Relaxed structures from a DFT study of Zn on Si's site in SiC (F-43m)

They can include metastable forms and reference structures, such as a clean host or a free molecule. Learned potentials proposed many of the starting structures, and made any amorphous part.

A periodic cell (C108Si107Zn, net moment 2 μB), relaxed in HSE06:
216
Lattice="0 13.0701 0 -13.0701 0 0 0 0 13.0701" pbc="T T T"
Si -8.714 0.001 -0.001
Si -6.535 2.178 0.003
Si -2.175 2.179 0.002
Si -13.065 4.358 0.004
Si -8.72 4.361 0.006
Si -4.356 4.359 0.001
Si -10.892 6.537 0.001
Si -6.536 6.541 0.006
Si -2.176 6.542 0.003
Si -13.068 8.715 0.001
Si -8.715 8.716 0.002
Si -4.355 8.726 0.012
Si -10.892 10.893 0
Si -6.536 10.893 0.001
Si -2.175 10.892 0.002
Si -4.352 13.063 0.007
C -11.979 1.089 1.087
C -7.626 1.088 1.088
C -3.265 1.088 1.09
C -9.805 3.267 1.089
C -5.446 3.268 1.089
C -1.086 3.267 1.09
C -11.977 5.447 1.092
C -7.626 5.448 1.091
C -3.266 5.447 1.09
C -9.802 7.625 1.09
C -5.447 7.629 1.093
C -1.085 7.627 1.092
C -11.979 9.803 1.089
C -7.625 9.804 1.09
C -3.265 9.809 1.095
C -9.802 11.981 1.088
C -5.447 11.979 1.091
C -1.086 11.981 1.088
Si -10.892 0 2.177
Si -13.068 2.177 2.177
Si -8.715 2.177 2.176
Si -4.356 2.177 2.178
Si -10.892 4.357 2.178
Si -6.536 4.357 2.178
Si -2.177 4.357 2.178
Si -13.068 6.536 2.179
Si -8.715 6.536 2.179
Si -4.356 6.537 2.178
Si -10.892 8.714 2.179
Si -6.536 8.715 2.179
Si -2.175 8.716 2.178
Si -13.068 10.892 2.178
Si -8.714 10.892 2.178
Si -4.355 10.892 2.178
Si -6.536 13.068 2.176
Si -2.175 13.068 2.177
C -9.802 1.088 3.265
C -5.447 1.085 3.262
C -1.085 1.086 3.263
C -11.977 3.266 3.263
C -7.626 3.265 3.264
C -3.266 3.266 3.266
C -9.805 5.446 3.266
C -5.446 5.446 3.266
C -1.086 5.446 3.265
C -11.979 7.624 3.268
C -7.626 7.625 3.267
C -3.265 7.625 3.266
C -9.802 9.802 3.267
C -5.447 9.805 3.265
C -1.086 9.802 3.267
C -11.979 11.98 3.266
C -7.625 11.98 3.266
C -3.265 11.974 3.26
Si -6.536 2.173 4.35
Si -8.72 4.352 4.349
Si -4.352 8.721 4.349
Si -4.355 13.058 4.344
Si -10.892 2.176 4.354
Si -2.176 2.172 4.352
Si -13.065 4.355 4.351
Si -4.356 4.354 4.354
Si -10.893 6.535 4.358
Si -6.535 6.535 4.352
Si -2.175 6.535 4.354
Si -13.069 8.713 4.357
Si -8.714 8.713 4.357
Si -10.892 10.891 4.356
Si -6.536 10.89 4.354
Si -2.175 10.891 4.354
Si -13.068 13.068 4.354
Si -8.715 13.068 4.354
C -11.979 1.087 5.443
C -7.625 1.086 5.442
C -3.267 1.062 5.418
C -9.805 3.266 5.444
C -5.445 3.258 5.436
C -1.076 3.264 5.43
C -11.981 5.446 5.446
C -7.634 5.447 5.433
C -3.265 5.444 5.44
C -9.803 7.624 5.446
C -5.448 7.636 5.433
C -1.089 7.624 5.445
C -11.979 9.801 5.445
C -7.626 9.802 5.444
C -3.265 9.804 5.444
C -9.802 11.979 5.444
C -5.447 11.976 5.441
C -1.085 11.977 5.442
Si -8.718 2.173 6.53
Si -4.345 2.154 6.51
Si 0.001 2.175 6.531
Si -6.546 4.335 6.513
Si -2.177 4.342 6.526
Si -10.894 4.356 6.535
Si -8.715 6.534 6.535
Si -0.005 6.531 6.538
Si -4.337 6.554 6.516
Si -10.893 8.712 6.535
Si -6.535 8.717 6.534
Si -2.175 8.716 6.535
Si -13.068 10.891 6.533
Si -8.715 10.89 6.533
Si -4.356 10.892 6.533
Si -10.892 13.068 6.532
Si -6.536 13.064 6.529
Si -2.176 13.066 6.528
C -3.21 3.169 7.525
C -5.558 5.556 7.513
C -9.805 1.088 7.622
C -5.445 1.08 7.614
C -1.076 1.074 7.62
C -11.983 3.267 7.624
C -7.626 3.263 7.619
C -9.801 5.445 7.624
C -1.099 5.444 7.626
C -11.981 7.623 7.624
C -7.634 7.636 7.623
C -3.265 7.629 7.625
C -9.805 9.803 7.623
C -5.446 9.803 7.624
C -1.086 9.804 7.623
C -11.977 11.977 7.622
C -7.626 11.978 7.621
C -3.266 11.98 7.622
Si -10.894 2.179 8.712
Si -6.546 2.157 8.691
Si -2.177 2.17 8.699
Si -8.712 4.357 8.713
Zn -4.263 4.356 8.713
Si -0.008 4.357 8.713
Si -10.894 6.534 8.714
Si -2.177 6.544 8.727
Si -6.546 6.556 8.734
Si -13.065 8.718 8.714
Si -8.72 8.72 8.717
Si -4.356 8.715 8.715
Si -10.892 10.892 8.713
Si -6.536 10.892 8.713
Si -2.177 10.892 8.713
Si -13.065 13.065 8.711
Si -8.72 13.063 8.708
Si -4.356 13.068 8.711
C -11.981 1.09 9.802
C -7.634 1.077 9.803
C -3.265 1.084 9.8
C -9.801 3.268 9.801
C -1.099 3.27 9.8
C -11.983 5.446 9.802
C -7.626 5.45 9.806
C -9.804 7.625 9.803
C -5.445 7.633 9.811
C -1.076 7.639 9.806
C -11.977 9.806 9.803
C -7.626 9.805 9.804
C -3.266 9.804 9.803
C -9.805 11.98 9.802
C -5.446 11.98 9.802
C -1.086 11.979 9.802
C -5.558 3.157 9.912
C -3.21 5.545 9.901
Si -10.893 0.002 10.891
Si -8.715 2.179 10.891
Si -4.337 2.16 10.91
Si -0.005 2.182 10.887
Si -10.894 4.358 10.89
Si -6.546 4.378 10.913
Si -2.177 4.371 10.9
Si -8.718 6.54 10.896
Si 0.001 6.538 10.894
Si -4.345 6.559 10.915
Si -10.892 8.715 10.893
Si -6.536 8.72 10.897
Si -2.176 8.717 10.898
Si -13.068 10.893 10.892
Si -8.715 10.893 10.892
Si -4.356 10.892 10.893
Si -6.535 13.066 10.891
Si -2.175 13.068 10.891
C -9.803 1.09 11.98
C -5.448 1.077 11.992
C -1.089 1.089 11.98
C -11.981 3.268 11.979
C -7.634 3.266 11.992
C -3.265 3.269 11.985
C -9.805 5.447 11.982
C -1.076 5.45 11.995
C -5.445 5.455 11.989
C -11.979 7.627 11.983
C -7.625 7.627 11.983
C -3.267 7.651 12.007
C -9.802 9.804 11.981
C -5.447 9.807 11.985
C -1.085 9.806 11.983
C -11.979 11.982 11.98
C -7.626 11.981 11.981
C -3.265 11.98 11.981
Si -13.069 0.001 13.069
Si -10.893 2.179 13.068

A periodic cell (C108Si107Zn, charge -1, net moment 1 μB), relaxed in HSE06:
216
Lattice="0 13.0701 0 -13.0701 0 0 0 0 13.0701" pbc="T T T"
Si -6.538 2.175 0.003
Si -2.179 2.176 0.001
Si -13.068 4.357 0.001
Si -8.71 4.358 0.001
Si -4.356 4.356 0
Si -10.891 6.536 0
Si -2.178 6.534 0
Si -13.067 8.716 0.003
Si -2.18 10.888 0.001
Si -4.358 13.069 0
C -12.101 1.209 0.969
C -9.726 11.904 0.985
C -7.624 1.091 1.087
C -3.268 1.088 1.089
C -9.795 3.272 1.09
C -5.444 3.269 1.088
C -1.1 3.278 1.09
C -11.98 5.446 1.089
C -7.62 5.449 1.088
C -3.269 5.447 1.088
C -9.802 7.624 1.088
C -5.441 7.619 1.088
C -1.091 7.622 1.088
C -11.983 9.802 1.087
C -7.609 9.787 1.086
C -3.271 9.798 1.088
C -5.446 11.98 1.088
C -1.094 11.973 1.09
Si -6.543 0.001 2.177
Si -8.707 2.182 2.198
Si -4.358 2.178 2.179
Si -0.012 2.19 2.202
Si -10.89 4.353 2.179
Si -6.527 4.364 2.181
Si -2.184 4.362 2.183
Si -8.713 6.536 2.178
Si -4.357 6.535 2.179
Si 0 6.536 2.179
Si -10.893 8.721 2.177
Si -6.532 8.71 2.175
Si -2.186 8.705 2.181
Si -8.718 10.897 2.153
Si -4.358 10.892 2.178
Si -0.004 10.885 2.198
Zn -10.836 13.014 2.233
Si -2.175 13.068 2.179
C -5.446 1.09 3.268
C -1.094 1.088 3.275
C -9.726 1.193 3.343
C -11.98 3.272 3.275
C -7.602 3.29 3.267
C -3.269 3.269 3.27
C -9.802 5.446 3.268
C -1.091 5.447 3.27
C -5.44 5.452 3.268
C -11.982 7.624 3.268
C -7.624 7.625 3.267
C -3.274 7.619 3.268
C -9.806 9.808 3.264
C -5.447 9.802 3.267
C -1.112 9.78 3.266
C -12.085 11.904 3.343
C -7.63 11.984 3.264
C -3.268 11.98 3.268
Si -8.718 0.024 4.351
Si -4.358 0 4.356
Si -10.871 2.182 4.363
Si -6.536 2.183 4.358
Si -2.18 2.176 4.36
Si -13.068 4.358 4.36
Si -8.71 4.356 4.359
Si -4.358 4.358 4.358
Si -10.892 6.536 4.356
Si -6.536 6.537 4.356
Si -2.18 6.536 4.358
Si -8.719 8.721 4.35
Si -4.359 8.714 4.356
Si -0.005 8.714 4.358
Si -10.916 10.897 4.351
Si -6.543 10.897 4.35
Si -2.178 10.888 4.359
Si -0.004 13.049 4.363
C -11.983 1.091 5.446
C -3.271 1.09 5.449
C -5.443 3.271 5.449
C -1.09 3.268 5.448
C -11.982 5.449 5.449
C -7.622 5.45 5.448
C -3.268 5.446 5.448
C -9.802 7.625 5.445
C -5.447 7.625 5.447
C -1.093 7.621 5.449
C -7.626 9.804 5.444
C -3.272 9.8 5.448
C -9.806 11.984 5.44
C -5.447 11.98 5.445
C -7.609 1.092 5.46
C -9.803 3.29 5.467
C -11.984 9.787 5.46
C -1.112 11.981 5.467
Si -10.893 0.001 6.527
Si -6.532 0.003 6.538
Si -13.067 2.175 6.532
Si -8.712 2.183 6.534
Si -4.357 2.179 6.536
Si -10.889 4.364 6.542
Si -6.535 4.358 6.535
Si -2.178 4.356 6.536
Si -8.713 6.537 6.534
Si -4.358 6.536 6.535
Si -0.001 6.535 6.536
Si -10.895 8.71 6.538
Si -6.538 8.716 6.532
Si -2.18 8.713 6.535
Si -8.719 10.897 6.526
Si -4.359 10.891 6.534
Si -0.005 10.89 6.534
Si -2.186 13.067 6.542
C -9.802 1.09 7.623
C -5.441 1.09 7.628
C -1.091 1.09 7.626
C -11.982 3.269 7.626
C -7.621 3.271 7.627
C -3.267 3.268 7.626
C -5.445 5.447 7.625
C -1.09 5.445 7.626
C -9.801 5.452 7.629
C -11.982 7.619 7.628
C -7.623 7.625 7.623
C -3.268 7.623 7.625
C -9.802 9.802 7.623
C -5.447 9.801 7.623
C -1.093 9.799 7.627
C -11.982 11.98 7.623
C -7.624 11.98 7.623
C -3.274 11.979 7.629
Si -8.713 0 8.711
Si -10.891 2.178 8.711
Si -6.533 2.179 8.712
Si -2.178 2.178 8.713
Si -8.711 4.358 8.712
Si -4.356 4.356 8.714
Si 0 4.356 8.713
Si -10.891 6.535 8.713
Si -6.535 6.536 8.712
Si -2.178 6.534 8.714
Si -8.713 8.714 8.71
Si -4.358 8.713 8.712
Si -0.001 8.711 8.712
Si -10.892 10.892 8.711
Si -6.536 10.891 8.71
Si -2.18 10.889 8.712
Si -4.357 13.069 8.713
Si 0 13.069 8.711
C -11.98 1.088 9.802
C -7.62 1.09 9.799
C -3.269 1.089 9.801
C -9.8 3.269 9.8
C -5.444 3.268 9.803
C -1.089 3.267 9.803
C -11.981 5.447 9.801
C -7.622 5.446 9.802
C -3.267 5.445 9.803
C -9.801 7.619 9.796
C -5.445 7.623 9.801
C -1.09 7.622 9.803
C -11.982 9.798 9.799
C -7.622 9.8 9.798
C -3.268 9.8 9.802
C -9.802 11.98 9.802
C -5.441 11.979 9.796
C -1.091 11.978 9.8
Si -13.068 2.176 10.891
Si -8.71 2.176 10.89
Si -4.356 2.178 10.892
Si -10.887 4.362 10.885
Si -6.534 4.356 10.892
Si -2.177 4.355 10.892
Si -8.711 6.536 10.889
Si -4.356 6.534 10.891
Si 0 6.534 10.892
Si -10.889 8.705 10.884
Si -6.535 8.713 10.889
Si -2.178 8.712 10.892
Si -13.068 10.888 10.89
Si -8.71 10.888 10.891
Si -4.358 10.889 10.889
Si -10.89 13.068 10.894
Si -6.527 13.067 10.884
Si -2.184 13.065 10.885
C -9.795 1.088 11.975
C -5.444 1.09 11.978
C -1.1 1.088 11.97
C -11.98 3.278 11.97
C -7.622 3.268 11.979
C -3.267 3.267 11.98
C -9.8 5.447 11.979
C -5.444 5.445 11.98
C -1.089 5.445 11.98
C -11.982 7.622 11.978
C -7.621 7.621 11.977
C -3.267 7.622 11.98
C -9.803 9.78 11.958
C -5.443 9.799 11.977
C -1.09 9.8 11.979
C -11.98 11.973 11.975
C -7.602 11.981 11.958
C -3.269 11.978 11.979
Si -10.868 2.19 13.058
Si -6.533 6.535 13.069
Si -8.712 8.714 13.065
Si -4.357 8.711 13.069
Si -10.871 10.885 13.066
Si -6.536 10.89 13.065
Si -8.707 13.049 13.066
Si -0.012 13.046 13.058

A periodic cell (C108Si107Zn, charge -2), relaxed in HSE06:
216
Lattice="0 13.0701 0 -13.0701 0 0 0 0 13.0701" pbc="T T T"
Si -8.713 0 0
Si -4.357 0 0.001
Si 0 0 0
Si -10.891 2.179 0
Si -6.529 2.185 0.005
Si -8.706 4.362 0.005
Si -4.332 4.363 0.006
Si -10.892 6.535 0.001
Si -2.185 6.511 0.006
Si -6.529 6.559 0.006
Si -4.381 8.707 0.006
Si -0.007 8.708 0.005
Si -10.892 10.891 0
Si -2.184 10.885 0.005
C -3.179 5.357 1
C -5.535 7.713 1
C -11.975 1.084 1.088
C -7.626 1.088 1.087
C -3.267 1.089 1.088
C -1.069 3.247 1.09
C -9.804 3.266 1.087
C -5.446 3.268 1.089
C -11.981 5.445 1.088
C -7.624 5.445 1.088
C -9.803 7.625 1.088
C -1.09 7.625 1.088
C -11.979 9.804 1.087
C -7.645 9.823 1.09
C -3.267 9.802 1.088
C -9.808 11.986 1.088
C -5.446 11.981 1.088
C -1.087 11.982 1.087
Si -10.892 0 2.178
Si -6.534 0 2.178
Si -2.179 0 2.178
Si -13.065 2.173 2.175
Si -8.718 2.173 2.181
Si -4.357 2.189 2.178
Si -10.892 4.358 2.178
Si -6.529 4.363 2.202
Si -2.185 4.363 2.154
Si -8.703 6.535 2.178
Zn -4.357 6.536 2.178
Si -0.011 6.535 2.178
Si -10.892 8.712 2.178
Si -6.529 8.707 2.154
Si -2.185 8.707 2.202
Si -13.065 10.897 2.181
Si -8.718 10.897 2.175
Si -4.357 10.881 2.178
C -9.808 1.084 3.268
C -5.446 1.089 3.268
C -1.087 1.088 3.269
C -7.645 3.247 3.266
C -11.979 3.266 3.269
C -3.267 3.268 3.268
C -9.803 5.445 3.268
C -1.09 5.445 3.268
C -11.981 7.625 3.268
C -7.624 7.625 3.267
C -9.804 9.804 3.269
C -5.446 9.802 3.267
C -1.069 9.823 3.266
C -11.975 11.986 3.268
C -7.626 11.982 3.269
C -3.267 11.981 3.268
C -5.535 5.357 3.356
C -3.179 7.713 3.356
Si -4.381 4.363 4.35
Si -6.529 6.511 4.35
Si -2.185 6.559 4.35
Si -4.332 8.707 4.35
Si -8.713 0 4.356
Si -4.357 0 4.355
Si 0 0 4.356
Si -10.892 2.179 4.356
Si -6.537 2.182 4.358
Si -2.184 2.185 4.351
Si -8.71 4.355 4.358
Si -0.007 4.362 4.351
Si -10.892 6.535 4.355
Si -8.706 8.708 4.351
Si -0.003 8.715 4.358
Si -10.891 10.891 4.356
Si -6.529 10.885 4.351
Si -2.177 10.888 4.358
C -11.981 1.089 5.447
C -7.627 1.086 5.448
C -3.266 1.088 5.447
C -9.805 3.264 5.448
C -1.089 3.267 5.446
C -11.979 5.444 5.447
C -3.267 5.445 5.445
C -9.804 7.626 5.447
C -5.446 7.624 5.445
C -11.978 9.805 5.448
C -7.624 9.803 5.446
C -9.803 11.981 5.447
C -5.447 11.982 5.447
C -1.086 11.984 5.448
C -5.445 3.247 5.466
C -7.645 5.447 5.466
C -1.069 7.623 5.466
C -3.269 9.823 5.466
Si -10.892 0 6.534
Si -6.535 0 6.534
Si -2.178 0 6.534
Si -8.713 2.178 6.535
Si -4.36 2.173 6.539
Si -0.002 2.18 6.533
Si -10.892 4.357 6.534
Si -6.537 4.355 6.531
Si -2.184 4.362 6.528
Si -13.065 6.538 6.539
Si -8.718 6.532 6.54
Si -4.357 6.535 6.524
Si -10.891 8.713 6.534
Si -6.529 8.708 6.528
Si -2.177 8.715 6.531
Si -8.711 10.89 6.533
Si -4.354 10.897 6.54
Si 0 10.892 6.535
C -9.803 1.088 7.625
C -5.447 1.084 7.629
C -1.088 1.089 7.624
C -11.981 3.266 7.624
C -7.627 3.264 7.627
C -3.266 3.266 7.625
C -9.808 5.445 7.629
C -5.446 5.445 7.624
C -1.087 5.444 7.625
C -11.975 7.625 7.629
C -7.626 7.626 7.625
C -3.267 7.625 7.624
C -9.803 9.804 7.624
C -5.447 9.804 7.625
C -1.086 9.805 7.627
C -11.98 11.982 7.625
C -7.626 11.981 7.624
C -3.267 11.986 7.629
Si -8.713 0 8.713
Si -4.357 0 8.713
Si 0 0 8.713
Si -10.892 2.179 8.713
Si -6.535 2.179 8.713
Si -2.178 2.179 8.713
Si -8.713 4.357 8.713
Si -4.357 4.358 8.713
Si 0 4.357 8.713
Si -10.892 6.535 8.713
Si -6.534 6.535 8.713
Si -2.179 6.535 8.713
Si -8.713 8.713 8.713
Si -4.357 8.712 8.713
Si 0 8.713 8.713
Si -10.892 10.891 8.713
Si -6.535 10.891 8.713
Si -2.178 10.891 8.713
C -11.98 1.088 9.801
C -7.626 1.089 9.802
C -3.267 1.084 9.797
C -9.803 3.266 9.802
C -5.447 3.266 9.801
C -1.086 3.264 9.799
C -11.975 5.445 9.797
C -7.626 5.444 9.801
C -3.267 5.445 9.802
C -9.808 7.625 9.797
C -5.446 7.625 9.802
C -1.087 7.626 9.801
C -11.981 9.804 9.802
C -7.627 9.805 9.799
C -3.266 9.804 9.801
C -9.803 11.982 9.801
C -5.447 11.986 9.797
C -1.088 11.981 9.802
Si -10.892 0 10.892
Si -6.535 0 10.892
Si -2.178 0 10.892
Si -8.711 2.18 10.893
Si -4.354 2.173 10.886
Si 0 2.178 10.891
Si -10.891 4.357 10.892
Si -6.529 4.362 10.898
Si -2.177 4.355 10.895
Si -13.065 6.532 10.886
Si -8.718 6.538 10.886
Si -4.357 6.535 10.902
Si -10.892 8.713 10.892
Si -6.537 8.715 10.895
Si -2.184 8.708 10.898
Si -8.713 10.892 10.891
Si -4.36 10.897 10.886
Si -0.002 10.89 10.893
C -9.803 1.089 11.979
C -5.447 1.088 11.979
C -1.086 1.086 11.978
C -3.269 3.247 11.96
C -11.978 3.264 11.978
C -7.624 3.267 11.98
C -9.804 5.444 11.979
C -5.446 5.446 11.981
C -1.069 5.447 11.96
C -11.979 7.626 11.979
C -7.645 7.623 11.96
C -3.267 7.625 11.981
C -9.805 9.805 11.978
C -5.445 9.823 11.96
C -1.089 9.803 11.98
C -11.981 11.981 11.979
C -7.627 11.984 11.978
C -3.266 11.982 11.979
Si -2.177 2.182 13.068
Si -0.003 4.355 13.068
Si -8.71 8.715 13.068
Si -6.537 10.888 13.068
